## SnZn4O5 (Immm)
GGA-PBEsol results
heat of formation: -1.17 eV atom⁻¹

## Ti2TaMo5 (P42/mmc)
r²SCAN results
heat of formation: -0.10 eV atom⁻¹

## orthorhombic VGa2O4 (Imma, #74)
GGA-PBEsol results
heat of formation: -1.90 eV atom⁻¹

## trigonal CdAl2SnO6 (P-3m1, #164)
PBEsol+D3 results
remark: doubtful: it includes the strain energy of another functional's geometry
heat of formation: -2.08 eV atom⁻¹

## monoclinic Na2YLaTe4 (P2/m, #10)
MACE-MPA-0 (machine-learned potential) results
heat of formation: -1.40 eV atom⁻¹

## Lu6PtIn2 (P-62m)
PET-OMat-S (machine-learned potential) results
heat of formation: -0.55 eV atom⁻¹

## trigonal TiMoAlC (P-3m1, #164)
rSCAN results
remark: doubtful: it includes the strain energy of another functional's geometry
heat of formation: -0.55 eV atom⁻¹

## orthorhombic Hf2Si3Ge (Amm2, #38)
AM05 results
remark: doubtful: it includes the strain energy of another functional's geometry
heat of formation: -0.64 eV atom⁻¹